First-principles data

ilmenite-type VCuO3 in R-3, no. 148
functional: DFT-HSE06
theoretical bandgap energy: 1.43 eV